Task: estimate the PBE0-D3(BJ)//ωB97X-D3(BJ) result for the gas-phase dissociative ionization e⁻ + TiCl3(NCO) → TiCl2(NCO)⁺ + Cl + 2 e⁻ (remark: not checked against measurements).
Answer: reaction threshold energy from thermochemistry at 0 K 12.55 eV

Task: estimate the rev-vdW-DF2 result for Ti4O7 [P-1] (remark: open d shells are described poorly without a U; only collinear orders in a small cell were searched).
Answer: total magnetic moment per formula unit 0.58 μB and highest magnetic moment on any atom 0.20 μB

Q: What does r2SCAN+rVV10 give for the reaction Si-Si + H2O → Si-OH + H-Si of one molecule with one Si-Si bond in a-Si:H with C_H = 10 at.% (simulation cell: H12Si108) (scission of a representative 2.37 Å Si–Si bond, attacked end attached to 4 Si, leaving end to 4 Si at 90°, 96° and 116° relative to the scissile bond) (remark: barely checked against measurements; a learned potential made the glass; some cells of the glass have a lower form; probably about 0.2 eV too low, to judge by coupled cluster on molecules; the highest of 2 saddles; a higher saddle may lie on the way)?
A: The ΔE‡ (relative to the separated gas molecule and glass) is 2.66 eV.

Task: estimate the LAK on r2SCAN geometries result for an In atom (bonded to 5 O at 2.06 to 2.37 Å) in low-density amorphous structure of InGaZnO4 at 4.75 grams per cubic centimetre (defect-free, melt-quenched sample 6) (remark: such values missed their lab check, which had only other elements; a learned potential made the glass).
Answer: nuclear quadrupole interaction constant C_Q(¹¹⁵In) -170 MHz

Task: estimate the transition-state theory on ωB97M-V//r2SCAN+rVV10 result for the reaction O-[C4H12NSi]* + Ru(EtCp)2 → O-Ru(EtCp)* + [C4H12NSi]EtCp (Ru(EtCp)2 = bis(ethylcyclopentadienyl)ruthenium) at a full inhibitor layer of bis(dimethylamino)dimethylsilane (bound by SiMe2(NMe2)2 + H* → SiC4H12N* + C2H7N; 0.7 per nm²) on methylated amorphous SiO2 (a model of SiOCH), with 2.8 Si-CH3 and 1.4 OH per nm² (1.45 nm² cell, gas at 10 Pa) (remark: not checked against measurements; a higher saddle may lie on the way; from a constrained structure, not a true saddle; one patch of a glass that a learned potential made; the slab may have a lower form; with estimated vibrations).
Answer: log10(net TOF / s⁻¹) at 150 °C, without competing reactions -40.7, log10(net TOF / s⁻¹) at 250 °C, without competing reactions -32.7 and log10(net TOF / s⁻¹) at 350 °C, without competing reactions -27.5

Task: estimate the r2SCAN+rVV10 result for 2H-MoS2 (monolayer, free-standing), defect: CO_S (remark: not checked against measurements).
Answer: formation energy when neutral (from graphite, O2 gas and α-S) 1.15 eV

Q: What does B3LYP-D4/C-PCM give for the aqueous cleavage of the Si-N bond of Si(NH2)2F-NHSiH3 (a cluster model of silicon nitride) by NH2OH (by its O) (3 further explicit waters, etchant at 1 mol/L, associative path) (remark: this method missed its lab check; probably overstates the barrier, as another protonated group would leave first; ωB97M-V's Si-N barriers are far below those from measured etch rates)?
A: The free-energy increase ΔG at 25 °C between the two states identified by ωB97M-V as setting the barrier is 51.9 kJ mol⁻¹.

Task: estimate the transition-state theory on r2SCAN+rVV10 result for a single Ga adatom on clean Si(100)-p(2×2) with buckled dimers (remark: this method missed its lab check on barriers; may depend on the cell and k-mesh).
Answer: rate constant k_hop(25 °C) per path, second easiest direction 9000 s⁻¹, rate constant k_hop(100 °C) per path, second easiest direction 540000 s⁻¹, rate constant k_hop(250 °C) per path, second easiest direction 5.8e+07 s⁻¹ and rate constant k_hop(400 °C) per path, second easiest direction 7.7e+08 s⁻¹

Q: What does scalar-relativistic Hartree-Fock give for the fluorine–argon neutral-atom pair in isolation (lowest state found, referenced to the free atoms) (remark: not checked against measurements)?
A: The energy relative to the separated atoms at R = 0.35 Å is 1066.5 eV, the energy relative to the separated atoms at R = 0.4 Å is 780.6 eV, the energy relative to the separated atoms at R = 0.45 Å is 591.2 eV, the energy relative to the separated atoms at R = 0.5 Å is 453.3 eV, the energy relative to the separated atoms at R = 0.6 Å is 256.3 eV and the energy relative to the separated atoms at R = 0.7 Å is 144.3 eV.

Task: estimate the PBE0-D3(BJ)//ωB97X-D3(BJ) result for the gas-phase dissociation W(NtBu) → W + NtBu (remark: not checked against measurements; a ground state's spin is unsure).
Answer: dissociation energy at 0 K 4.97 eV

Q: What does PBE0-D3(BJ)//ωB97X-D3(BJ) give for gaseous AsI2 (name: arsenic diiodide) (remark: not checked against measurements; a ground state's spin is unsure; probably a little low, as the bonds to iodine come out too short)?
A: The vertical detachment energy (VDE) of the anion is 2.00 eV.

Q: What does r2SCAN give for interstitial H in wurtzite GaN [P63mc] (charge +1)?
A: The d(H–N) to the closest N atom is 1.01 Å, the d(H–Ga) to the closest Ga atom is 1.91 Å and the hydrogen–gallium separation for the 2nd through 4th closest neighboring gallium atoms is 2.40 Å.

Q: What does HSE06 give for V_O defect in amorphous In-Ga-Zn oxide, In/Ga/Zn = 1/3/2 (averaged across samples, EF at the CBM, relative to half the O2 energy) (remark: a learned potential made the glass; not checked against measurements)?
A: The E_f at the most stable site (q = +2) is 2.78 eV and the E_f at the most stable site (q = 0) is 2.55 eV.

Q: What does harmonic transition-state theory on rev-vdW-DF2 give for the reaction Mo(CH3NCH2)* → Mo* + CH3NCH2* on Mo(111) (remark: this method missed its lab check on barriers)?
A: The base-10 logarithm of the forward reaction rate constant in s⁻¹ at 200 °C is 6.1, the base-10 logarithm of the forward reaction rate constant in s⁻¹ at 300 °C is 7.4, the base-10 logarithm of the forward reaction rate constant in s⁻¹ at 400 °C is 8.3 and the log10 of the backward rate constant in site⁻¹ s⁻¹ at 300 °C and unit coverages is 6.8.

Task: estimate the rev-vdW-DF2 result for C2H4(a) → CH2CH(a) + H(a) on the Cu(111) facet (remark: not checked against measurements).
Answer: reaction energy with each species adsorbed separately 0.67 eV

Q: What does r2SCAN+rVV10 give for a surface Ru atom (bonded to 9 Ru, and to C of the adsorbate; level with the adsorbate-free surface's top heavy atom; one of 6 alike) beside reacted InMe3 (split into CH3In (on Ru) and 2 × CH3 (on Ru)) on bare Ru(0001) (coverage 0.99 per nm²) (remark: other products may be lower)?
A: The shortest Ru-Ru bond distance is 2.58 Å, the max. Ru-Ru bond distance is 2.73 Å and the bond length between surface Ru and adsorbate C is 2.29 Å.

Q: What does rev-vdW-DF2 give for the band of the C-H stretch of CH3 bonded to N (the highest in wavenumber of 3 such; one mode per cell) at the reacting site after the step N-H* + HfCp(NMe2)3 → N-Hf(C5H5)(NMe2)2* + HNMe2 on β-Si3N4(0001) surface terminated with 6.0 NH2 and 6.0 NH per nm² (supercell cross-section 1.5 nm²) (remark: the product may have lower forms)?
A: The avg. bond length (stretching bonds) is 1.095 Å.

Task: estimate the ωB97X-D3(BJ) result for the MoOF4···Si(NH2)4 pre-reactive complex leading to Mo(OSi(NH2)3)(NH2)F4 in the gas phase (singlet; second reactant: a molecular model of an amino group; surface modeled: silicon nitride).
Answer: entropy minus the summed entropies of the isolated reactants, all at 1 bar and 298 K -161.1 J/(mol K) and total Hirshfeld charge of the reactant 1 fragment -0.24 e

Task: estimate the PBEsol + Boltzmann transport with a constant mean free path result for LaIr5 [No. 191] (r2SCAN lattice parameters and atomic positions) (remark: the same calculation in r2SCAN missed its lab check).
Answer: ordinary Hall effect (OHE) coefficient in a weak a-axis magnetic field at 295 K (negative for electrons) 1.31 ×10⁻¹⁰ m³/C, normal Hall coefficient at 295 K in a weak magnetic field parallel to c (negative for n-type conduction) 1.98 ×10⁻¹⁰ m³/C and orientationally averaged weak-field ordinary Hall coefficient at 295 K 1.53 ×10⁻¹⁰ m³/C

Q: What does r2SCAN with HSE06 band edges give for Ge on Ta's site in Ta3N5 [Cmcm] (on the 8f site with 6 N neighbours at a mean 2.09 Å, with the pure elements as reservoirs) (remark: not checked against measurements)?
A: The midgap formation energy is 5.11 eV and the most stable charge state with the Fermi level at midgap is -1 e.

Task: estimate the LAK ΔSCF on r2SCAN geometries result for an O atom (neighbours Ga at 1.84 Å (which has 4 O), Ga at 1.87 Å (4 O), Ga at 1.88 Å (4 O); 2.75 Å from the defect) at interstitial H (charge -1; as H on metal; nearest metals Ga at 1.8 Å, Zn at 1.9 Å, In at 2.0 Å, Ga at 3.3 Å and Zn at 3.7 Å) in amorphous In-Ga-Zn-O (In:Ga:Zn = 2:2:1) (remark: not checked against measurements; a learned potential made the glass; usually not the lowest form at this charge; without the cell's charged background, about 0.2 eV higher per unit of positive charge).
Answer: ΔEB(O 1s) with respect to the pristine-film O average 0.80 eV

Q: What does ωB97M-V//ωB97X-D3(BJ) give for the gas-phase dissociation GeCl2(NMe3) → GeCl2 + NMe3 (remark: not checked against measurements)?
A: The dissociation energy at 0 K is 1.15 eV.

Task: estimate the r2SCAN + transition-state theory with r2SCAN vibrations result for Vac_Si in Ni2Si [No. 62] (remark: this method missed its lab check on diffusion in compounds; a lower path may exist).
Answer: base-10 logarithm of the a-axis defect diffusivity in cm²/s at 300 °C -20.0

Q: What does a collision-limit estimate on ωB97M(2)//PBE0-D3(BJ) give for the gas-phase reaction AlHBr2 → AlBr2 + H (remark: not checked against measurements)?
A: The common logarithm of an upper bound on the high-pressure-limit rate constant in s⁻¹ at 200 °C is -21.5, the common logarithm of an upper bound on the high-pressure-limit rate constant in s⁻¹ at 300 °C is -14.8 and the common logarithm of an upper bound on the high-pressure-limit rate constant in s⁻¹ at 400 °C is -10.2.